[LAK on r2SCAN geometries] indium zinc oxide (amorphous, 1 In per 1 Zn), O atom (bonded to 3 Zn; to 1 In and 3 Zn without the defect; 3.41 Å from the defect) at interstitial H (charge -1; as a hydroxyl; nearest metals In at 2.2 Å, Zn at 2.3 Å, Zn at 2.3 Å, Zn at 2.5 Å and Zn at 2.8 Å) (remark: such values missed their lab check; a learned potential made the glass; it may ionize in a larger cell; metals trap two of the electrons, and in HSE06 such forms are almost never as stable as charge +1): quadrupole coupling C_Q of ¹⁷O = 4.82 MHz
[HSE06 on r2SCAN geometries] In-Ga-Zn oxide (amorphous, 1:4:1 metal atomic ratio), O atom (bonded to 1 In, 2 Ga and 1 Zn at 1.97 to 2.23 Å), defect-free, melt-quenched sample 3 (remark: such values missed their lab check; a learned potential made the glass): quadrupole coupling C_Q of ¹⁷O = 1.75 MHz
[r2SCAN meta-GGA] indium gallium oxide (amorphous, 3 In per 1 Ga), O atom (bonded to 3 In and 1 Ga; 2.59 Å from the defect) at interstitial H (charge +1; as a hydroxyl; nearest metals Ga at 2.4 Å, In at 2.6 Å, In at 2.7 Å, In at 2.8 Å and In at 3.1 Å) (remark: such values missed their lab check; a learned potential made the glass): quadrupole coupling C_Q of ¹⁷O = 2.27 MHz, field-gradient asymmetry η = 0.42
[r2SCAN meta-GGA] amorphous Ga2O3, O atom (bonded to 3 Ga at 1.78 to 1.93 Å), defect-free, quenched sample 6 (remark: such values missed their lab check; a learned potential made the glass): quadrupole coupling C_Q of ¹⁷O = 5.63 MHz, field-gradient asymmetry η = 0.20
[HSE06 on r2SCAN geometries] amorphous In-Ga-Zn oxide (In:Ga:Zn = 4:1:1), O atom (bonded to 4 In at 2.09 to 2.27 Å), defect-free, quenched sample 7 (remark: such values missed their lab check; a learned potential made the glass): quadrupole coupling C_Q of ¹⁷O = -1.68 MHz
[r2SCAN meta-GGA] amorphous In-Zn oxide (In:Zn = 1:2), O atom (bonded to 4 Zn at 1.88 to 2.12 Å), defect-free, quenched sample 3 (remark: such values missed their lab check; a learned potential made the glass): quadrupole coupling C_Q of ¹⁷O = 2.19 MHz, field-gradient asymmetry η = 0.53
[r2SCAN meta-GGA] In-Ga-Zn oxide (amorphous, 2:1:2 metal atomic ratio), O atom (bonded to 1 In, 1 Ga and 2 Zn; 3.94 Å from the defect) at two interstitial H from a split H2 (charge 0; as one H on metal and a hydroxyl; the metals nearest to either H are Zn at 1.6 Å, In at 2.7 Å, In at 2.8 Å, Zn at 2.8 Å and In at 3.1 Å) (remark: such values missed their lab check; a learned potential made the glass; the sign means little, as η is near 1): quadrupole coupling C_Q of ¹⁷O = 2.86 MHz, field-gradient asymmetry η = 0.92
[HSE06 on r2SCAN geometries] amorphous In-Ga-Zn oxide (In:Ga:Zn = 3:2:1), O atom (bonded to 3 In; 2.99 Å from the defect) at an O vacancy (charge +2; the missing O was bonded to 4 In; nearest metals In at 2.3 Å, In at 2.5 Å, In at 2.6 Å, In at 2.9 Å and In at 3.2 Å) (remark: such values missed their lab check; a learned potential made the glass; the sign means little, as η is near 1): quadrupole coupling C_Q of ¹⁷O = 5.29 MHz
[r2SCAN meta-GGA] a-InGaZnO4 obtained at a quenching rate of 3 K ps⁻¹, O atom (bonded to 3 In at 2.08 to 2.13 Å), defect-free, melt-quenched sample 6 (remark: such values missed their lab check; a learned potential made the glass): quadrupole coupling C_Q of ¹⁷O = 4.53 MHz, field-gradient asymmetry η = 0.89
[r2SCAN meta-GGA] In-Ga-Zn oxide (amorphous, 1:1:2 metal atomic ratio), O atom (neighbours Ga at 1.94 Å (which has 4 O), Zn at 2.00 Å (4 O), Zn at 2.02 Å (3 O), Zn at 2.04 Å (4 O); 2.5 Å from the defect) at an O vacancy (charge 0; the missing O was bonded to 2 In and 2 Zn; nearest metals Zn at 1.6 Å, In at 1.9 Å, In at 2.4 Å, Zn at 2.6 Å and Ga at 3.3 Å) (remark: such values missed their lab check; a learned potential made the glass): quadrupole coupling C_Q of ¹⁷O = 2.43 MHz, field-gradient asymmetry η = 0.82
[HSE06 on r2SCAN geometries] gallium zinc oxide (amorphous, 5 Ga per 1 Zn), O atom (bonded to 3 Ga at 1.85 to 1.97 Å), defect-free, melt-quenched sample 4 (remark: such values missed their lab check; a learned potential made the glass): quadrupole coupling C_Q of ¹⁷O = 3.65 MHz
[HSE06 on r2SCAN geometries] gallium zinc oxide (amorphous, 2 Ga per 1 Zn), O atom (bonded to 2 Ga and 1 Zn; 2.58 Å from the defect) at an O vacancy holding two H (charge 0; as two H on metals; the missing O was bonded to 3 Ga; nearest metals Ga at 1.8 Å, Ga at 2.1 Å, Ga at 2.2 Å, Zn at 3.4 Å and Ga at 3.5 Å) (remark: such values missed their lab check; a learned potential made the glass): quadrupole coupling C_Q of ¹⁷O = 5.49 MHz
[LAK on r2SCAN geometries] In-Ga-Zn oxide (amorphous, 1:2:1 metal atomic ratio), O atom (bonded to 2 Ga and 1 Zn; to 2 Ga and 2 Zn without the defect; 3.31 Å from the defect) at an O vacancy holding one H (charge +1; as H on metal; the missing O was bonded to 1 In, 1 Ga and 1 Zn; nearest metals Ga at 1.8 Å, Zn at 2.3 Å, In at 2.6 Å, Ga at 3.2 Å and Zn at 3.3 Å) (remark: such values missed their lab check; a learned potential made the glass): quadrupole coupling C_Q of ¹⁷O = 4.31 MHz
[HSE06 on r2SCAN geometries] indium gallium oxide (amorphous, 2 In per 1 Ga), O atom (bonded to 2 In and 1 Ga; 2.75 Å from the defect) at an O vacancy holding one H (charge +1; as H on metal; the missing O was bonded to 2 In and 1 Ga; nearest metals In at 1.9 Å, Ga at 2.0 Å, In at 2.5 Å, In at 3.4 Å and In at 3.4 Å) (remark: such values missed their lab check; a learned potential made the glass): quadrupole coupling C_Q of ¹⁷O = 4.44 MHz
[HSE06 on r2SCAN geometries] gallium zinc oxide (amorphous, 1 Ga per 2 Zn), O atom (bonded to 1 Ga and 3 Zn at 1.85 to 2.23 Å), defect-free, melt-quenched sample 4 (remark: such values missed their lab check; a learned potential made the glass): quadrupole coupling C_Q of ¹⁷O = -2.09 MHz
[r2SCAN meta-GGA] amorphous In-Zn oxide (In:Zn = 5:1), O atom (bonded to 4 In; 3.07 Å from the defect) at an O vacancy holding one H (charge -1; as H on metal; the missing O was bonded to 4 In; nearest metals In at 1.7 Å, In at 2.4 Å, In at 2.4 Å, In at 2.8 Å and Zn at 3.4 Å) (remark: such values missed their lab check; a learned potential made the glass; metals trap two of the electrons, and in HSE06 such forms are almost never as stable as charge +1): quadrupole coupling C_Q of ¹⁷O = 2.95 MHz, field-gradient asymmetry η = 0.42
[HSE06 on r2SCAN geometries] gallium zinc oxide (amorphous, 1 Ga per 1 Zn), O atom (neighbours Ga at 1.75 Å (which has 3 O), Zn at 1.89 Å (4 O), Zn at 1.91 Å (4 O); 3.47 Å from the defect) at an O vacancy (charge +2; the missing O was bonded to 2 Ga and 1 Zn; nearest metals Zn at 2.0 Å, Ga at 2.2 Å, Ga at 2.9 Å, Zn at 3.3 Å and Ga at 3.5 Å) (remark: such values missed their lab check; a learned potential made the glass; the sign means little, as η is near 1): quadrupole coupling C_Q of ¹⁷O = -5.42 MHz, field-gradient asymmetry η = 1
[HSE06 on r2SCAN geometries] indium zinc oxide (amorphous, 2 In per 1 Zn), O atom (bonded to 4 In; 3.91 Å from the defect) at an O vacancy (charge 0; the missing O was bonded to 1 In and 2 Zn; nearest metals Zn at 1.7 Å, In at 1.8 Å, Zn at 2.4 Å, In at 3.5 Å and In at 3.5 Å) (remark: such values missed their lab check; a learned potential made the glass; includes a lasting rearrangement of the glass; the sign means little, as η is near 1): quadrupole coupling C_Q of ¹⁷O = 2.60 MHz
[LAK on r2SCAN geometries] In-Ga-Zn oxide (amorphous, 10:1:1 metal atomic ratio), O atom (bonded to 3 In; 3.90 Å from the defect) at interstitial H (charge -1; as a hydroxyl; nearest metals In at 2.5 Å, In at 2.6 Å, In at 2.7 Å, In at 2.7 Å and In at 3.0 Å) (remark: such values missed their lab check; a learned potential made the glass; it may ionize in a larger cell; metals trap two of the electrons, and in HSE06 such forms are almost never as stable as charge +1; includes a lasting rearrangement of the glass): quadrupole coupling C_Q of ¹⁷O = 4.72 MHz
[r2SCAN meta-GGA] In-Ga-Zn oxide (amorphous, 2:1:3 metal atomic ratio), O atom (bonded to 2 In and 2 Zn; 3.96 Å from the defect) at interstitial H (charge +1; as a hydroxyl; nearest metals Zn at 2.2 Å, Zn at 2.4 Å, Zn at 2.4 Å, Zn at 2.5 Å and Zn at 3.2 Å) (remark: such values missed their lab check; a learned potential made the glass; includes a lasting rearrangement of the glass): quadrupole coupling C_Q of ¹⁷O = 2.80 MHz, field-gradient asymmetry η = 0.14
[HSE06 on r2SCAN geometries] In-Ga-Zn oxide (amorphous, 3:1:2 metal atomic ratio), O atom (bonded to 3 In and 1 Zn; 3.83 Å from the defect) at an O vacancy holding one H (charge -1; as H on metal; the missing O was bonded to 1 In and 2 Zn; nearest metals Zn at 1.8 Å, Zn at 2.0 Å, In at 2.1 Å, In at 3.3 Å and Ga at 3.4 Å) (remark: such values missed their lab check; a learned potential made the glass; it may ionize in a larger cell; metals trap two of the electrons, and in HSE06 such forms are almost never as stable as charge +1): quadrupole coupling C_Q of ¹⁷O = -2.80 MHz
[r2SCAN meta-GGA] indium gallium oxide (amorphous, 1 In per 2 Ga), O atom (bonded to 3 Ga at 1.84 to 2.00 Å), defect-free, melt-quenched sample 5 (remark: such values missed their lab check; a learned potential made the glass): quadrupole coupling C_Q of ¹⁷O = 5.13 MHz, field-gradient asymmetry η = 0.27
[r2SCAN meta-GGA] In-Ga-Zn oxide (amorphous, 3:1:1 metal atomic ratio), O atom (bonded to 2 In, 1 Ga and 1 Zn; 2.88 Å from the defect) at an O vacancy (charge +2; the missing O was bonded to 3 In and 1 Zn; nearest metals Zn at 2.1 Å, In at 2.3 Å, In at 2.4 Å, In at 2.6 Å and Ga at 3.8 Å) (remark: such values missed their lab check; a learned potential made the glass): quadrupole coupling C_Q of ¹⁷O = 3.41 MHz, field-gradient asymmetry η = 0.86
[r2SCAN meta-GGA] amorphous In-Ga oxide (In:Ga = 1:1), O atom (bonded to 1 In and 2 Ga at 1.85 to 2.24 Å), defect-free, quenched sample 6 (remark: such values missed their lab check; a learned potential made the glass): quadrupole coupling C_Q of ¹⁷O = -4.48 MHz, field-gradient asymmetry η = 0.71